| compound | symmetry | method | plasma energy [eV] | root mean square Fermi speed [×10⁶ m/s] | states of both spins at Fermi level [per eV per atom] | electron phonon coupling lambda | transport electron phonon coupling | phonon energy below which half of the transport coupling lies [meV] |
|---|---|---|---|---|---|---|---|---|
| cubic C<sub>3</sub>NZr<sub>4</sub> | Pm-3m | DFT-r2SCAN | 4.7 | 0.77 | 0.18 | 0.37 | 0.44 | 56 |